Formula	Space group	Functional	Formation energy [eV per atom]
W<sub>6</sub>IrAl	#200	PET-OMat-S (machine-learned potential)	-0.1